junction between β-In₀.₅Ga₁.₅O₃ and β-Al₀.₅In₀.₅GaO₃, coherently strained to (001)-oriented β-In₀.₅Ga₁.₅O₃; a dielectric-dependent hybrid + SOC (remark: this method failed a lab check: barrier for holes); valence band step from β-Al₀.₅In₀.₅GaO₃ to β-In₀.₅Ga₁.₅O₃: -0.128 eV
Dy(101̄0)/Si₃Ge(110) [diamond structure (100)] interface; r²SCAN+rVV10; minimum atom–atom distance between film and substrate: 2.71 angstrom; interface dipole Δ: -1.18 eV
Mo(110)/GaP(110) interface; r²SCAN+rVV10; minimum atom–atom distance between film and substrate: 2.39 angstrom; interface dipole Δ: 0.202 eV
Nb₄O₅(100)/CuInSe₂(110) interface; r²SCAN+rVV10 (remark: this method failed a lab check: work of separation); ideal work of separation (W_sep): 1.90 J/m^2
P21/c NdCuS2(001) on F-43m CdTe(110); r²SCAN+rVV10; ideal work of separation (W_sep): 0.556 J/m^2; minimum atom–atom distance between film and substrate: 2.56 angstrom; interface dipole Δ: 0.236 eV
VSe₂–1L-GaS interface; r²SCAN+rVV10; unrelaxed work of adhesion: 0.241 J/m^2; interface distance d: 3.50 angstrom; contact work function: 5.23 eV; sheet-induced vacuum level shift: -0.109 eV
BaHI(001)/SnS₂(0001) interface; r²SCAN+rVV10; ideal work of separation (W_sep): 0.186 J/m^2; minimum atom–atom distance between film and substrate: 3.70 angstrom; interface dipole Δ: 0.0407 eV
Ga3AlN4 in Pm, (011) surface; r²SCAN+rVV10; surface energy: 2.23 J/m^2